We ran r2SCAN+rVV10 on the removal of one surface atom as SiCl(g) on H-terminated 4H-SiC(000-1) (one H per top C) with 9.2 H per nm² replaced by Cl (simulation cell with a 0.98 nm² cross-section parallel to the surface) (remark: not checked against measurements; a rebuilt layer, which a real surface needn't reach; an upper bound; on the hexagonally stacked one of this polytype's two terraces) and found that its minimum removal energy over the sites sampled, any ligands coming from the surface is 6.51 eV.
When the band of the Mo-O stretch of OH bonded to Mo (mixed with the torsion of OH bonded to Mo; 2 modes per cell) at the reacting site after the step O-MoOCl3* + H2O → O-MoOCl2(OH)* + HCl (earlier: MoOCl4 binds at O-H and loses Cl as HCl) on α-cristobalite SiO2(101) with 4.9 single silanols per nm² (1.6 nm² cell) is calculated with r2SCAN+rVV10 (remark: the product may have lower forms; less sure, as it couples to atoms that were held), the share of the assigned vibration in the band is 46 %.
When V_P near the HfO2/InP(001) interface with In termination (8.0 Å into the InP from interface 1, the upper cation-terminated (001) face of InP against HfO2, site bonded to 4 In) is calculated with hybrid DFT (HSE06) (remark: one site in one model), the net spin magnetic moment in charge state +1 is 0.00 μ_B and the shortest In-In distance across the vacancy in charge state +1 is 3.19 Å.
When atomic H adsorbed on Mo(321) precovered with 1.2 ethylbenzene per nm² (1.67 nm² cell, PhEt: ethylbenzene) is calculated with RPBE//rev-vdW-DF2 (remark: the same calculation in rev-vdW-DF2 missed its lab check on clean surfaces; the clean surface's cell may differ in width), the adsorption energy difference from the bare surface (positive if weaker) is 0.06 eV.
We ran hybrid DFT (HSE06) on an interstitial F atom next to Zn substituting for Ga in wurtzite GaN (charge -1, spin 1/2, about Cs symmetry, nucleus: Ga with 4 N at 1.94 to 1.96 Å, 1.94 Å from the atom with the most spin, mean of 2 alike) (remark: the isotropic part lacks core polarization) and found that its smallest-magnitude principal value of the ⁶⁹Ga hyperfine tensor is -75.0 MHz, its middle principal value of A(⁶⁹Ga) by magnitude is -76.4 MHz and its principal value of A(⁶⁹Ga) with the greatest magnitude is -81.4 MHz.
We ran r2SCAN+rVV10 on a Cl atom (bonded to Ge) of intact adsorbed GeCl4 on bare Ir(111) surface (adsorbate coverage of 0.98 per nm²) (remark: partly dissociated, with a bond stretched by over 18%; at best metastable, as a reacted form is lower) and found that its bond distance R(Cl–Ge) is 2.15 Å and its height above the topmost non-hydrogen atom of the adsorbate-free surface is 4.6 Å.
We ran transition-state theory on rev-vdW-DF2//r2SCAN+rVV10 on the reaction CH4(g) → CH3* + H* (dissociative adsorption; CH3 goes to the In rest atom and H to the In adatom) at an adatom and the nearest rest atom (bare In and bare In) on clean InN(0001)-2×2 with In adatoms (1.30 nm² cell) (remark: r2SCAN+rVV10 missed its lab check on barriers; its electronic state is in doubt; the path was followed in a higher electronic state) and found that its lg(r/s⁻¹) per free surface site, gas → TS, 1 Torr, 400 °C is -7.4, its lg(r/s⁻¹) per free surface site, gas → TS, 1 Torr, 550 °C is -5.4 and its lg(r/s⁻¹) per free surface site, gas → TS, 1 Torr, 700 °C is -4.0.
When the protonolysis reaction WOF3I(g) + HI(g) → WOF2I2(g) + HF(g) is calculated with ωB97M-V//ωB97X-D3(BJ) (remark: this method missed its lab check on transition metals' reaction enthalpies), the ΔHr(T = 298 K) is 34.5 kJ mol⁻¹, the ΔG_rxn (100 °C, 1 bar) is 38.8 kJ mol⁻¹, the ΔG_rxn (200 °C, 1 bar) is 40.2 kJ mol⁻¹, the ΔG_rxn (300 °C, 1 bar) is 41.5 kJ mol⁻¹ and the ΔG_rxn (400 °C, 1 bar) is 42.9 kJ mol⁻¹.
When an In atom (with a share of the trapped electrons; neighbours O at 2.06, 2.20, 2.25 and 2.38 Å; nearest metal In at 2.92 Å; 1.62 Å from the defect) at an O vacancy with one H 4.1 Å away (charge -1; as H on metal; the missing O was bonded to 3 In and 1 Ga; the metals nearest to the vacant site are In at 1.6 Å, In at 1.7 Å, In at 2.5 Å, In at 3.3 Å and In at 3.4 Å) in non-crystalline In–Ga–Zn oxide with [In]:[Ga]:[Zn] = 4:1:1 is calculated with DFT (r2SCAN) (remark: not checked against measurements; a learned potential made the glass; it may ionize in a larger cell; metals trap two of the electrons, and in HSE06 such forms are almost never as stable as charge +1; without the cell's charged background, about 0.2 eV higher per unit of positive charge; with the core hole its sign may differ), the initial-state contribution to the In 1s binding energy shift from the average over In atoms in the defect-free film is -0.12 eV and the initial-state In 1s core-level shift (CLS) from the same atom's binding energy in the pristine structure is -0.12 eV.
We ran DFT (r2SCAN) on an interstitial H atom in cubic CdTe (q = +1) and found that its Bader effective charge of an individual Te atom at a distance of 1.7 Å from the defect center is -0.09 e, its Bader effective charge of an individual Cd atom at a distance of 2.4 Å from the defect center is 0.57 e, its average Bader charge of 3 Cd atoms 3.7 Å from the defect center is 0.59 e, its average Bader charge of 3 Te atoms 3.8 Å from the defect center is -0.58 e, its average Bader charge of 6 Te atoms 4.8 Å from the defect center is -0.59 e and its Bader effective charge of an individual Cd atom at a distance of 4.9 Å from the defect center is 0.60 e.
We ran r2SCAN+rVV10 on the reaction H2O(g) → O(surface) + H2(g) on Ge(111), with one H on each top Ge atom, after adsorbing 2.4 O per nm² (1.25 nm² cell) (remark: this method missed its lab check on metals) and found that its mean ΔE_rxn from zero up to this coverage is -0.09 eV.
When the post-reaction complex of the gas-phase protolysis Pt(CH2CHCH2)2 + CH3CH2OH → Pt(CH2CHCH2)(CH3CH2O) + CH3CHCH2 (2S+1 = 1) is calculated with ωB97X-D3(BJ), the H-C internuclear distance for the bond formed in going from reactants to products is 1.10 Å and the MBO of the H–C bond that forms in the reaction is 0.96.